formula	space group	case	method	remark	formation energy [eV]
hexagonal lanthanum(III) chloride	P6₃/m	neutral interstitial O, La-rich limit, 24-atom supercell	rev-vdW-DF2	doubtful: it includes the strain energy of another functional's geometry	0.42